TlGaCl₂F₄ in C2/m, #12 / DFT (PBEsol) (remark: doubtful: the cell and its end members may not have kept one structure) / enthalpy of mixing ΔH_mix from the R3̄ end members TlGaF₆ and TlGaCl₆ 13.19 meV/atom